Calculated properties

compound & symmetry & theory & remark & energy of mixing from AlF3 and ScF3 in the R-3c structure [meV/atom] \\
\hline
ScAlF₆ & R3̄, #148 & sX-LDA & doubtful: it includes the strain energy of another functional's geometry & -7.381 \\